Fe2CoAl4 in I4/mmm
functional: LDA (VWN)
remark: doubtful: the average over energy may be far from the value at the Fermi level itself, and can even change the other way
density of states within about 0.4 eV of the Fermi level: 0.755 states/eV per atom

tetragonal AlCuIrRu in No. 99
functional: r2SCAN+D3(BJ)
density of states within about 0.2 eV of the Fermi level: 0.782 states/eV per atom
mean Fermi velocity: 2.958 10⁵ m/s

tetragonal Cu2NNa in No. 123
functional: DFT-HSE06
remark: doubtful: it includes the strain energy of another functional's geometry
energy of mixing from Cu3N and Na3N in the Pm-3m structure: -178.9 meV/atom

monoclinic NiY3Zn2 in No. 10
functional: HISS
density of states within about 0.4 eV of the Fermi level: 0.500 states/eV per atom

monoclinic CaI4Li2 in No. 12, (110) slab, 13.0 Å film
functional: DFT-HSE06
calculated smallest direct gap: 4.952 eV

rhombohedral Hf2S6V in No. 148, 2D slab, 1 layer
functional: PBEsol+DMFT
largest lasting moment of a d shell in the paramagnet: 1.095 μB
largest instantaneous moment of a d shell: 1.889 μB
mass enhancement of the quasiparticles: 2.093

tetragonal Hf2Rh3Ti in No. 123, (110) slab, 8.7 Å film
functional: DFT-PBEsol
density of states within about 0.2 eV of the Fermi level: 0.762 states/eV per atom

LaVO3 in Pnma, P substituting for O (5-fold site), 1 in 24
functional: DFT-HSE06
remark: not the ground state
substitution energy: 6.9 eV

monoclinic S5SeTa2W in No. 8
functional: rVV10
density of states within about 0.2 eV of the Fermi level: 0.602 states/eV per atom
shear modulus (Hill average): 31.64 GPa
Young's modulus (Hill average): 79.49 GPa
Poisson's ratio (Hill average): 0.256

rhombohedral Fe6Ga in No. 166
functional: PBEsol+DMFT
largest lasting moment of a d shell in the paramagnet: 2.210 μB
largest instantaneous moment of a d shell: 2.554 μB

trigonal IrNaS2 in No. 164
functional: PET-MAD-S 1.6+D3(BJ) (machine-learned potential)
volume: 18 Å³/atom

Ba2VN3 in Cmcm, neutral N vacancy (5-fold site), 36-atom cell
functional: r2SCAN+rVV10
remark: doubtful: the moment doesn't fit the electron count, so bands are partly filled on this k-mesh
net spin moment of the cell: 0.833 μB
largest spin moment on one atom: 0.148 μB

HfPtS6Sn, 2D slab
functional: DFT-PBEsol
ionization potential: 6.5 eV

tetragonal Fe2MoV in No. 123
functional: DFT-PBEsol
elastic Debye temperature: 514.4 K

AgCu4Zn5 in P4/mmm, (110) surface, 4.0 Å film
functional: DFT-HSE06
remark: doubtful
density of states within about 0.2 eV of the Fermi level: 0.265 states/eV per atom

rhombohedral Cl6MnSnTl2 in No. 148
functional: DFT-PBEsol
remark: not the ground state
largest spin moment on one atom: 4.367 μB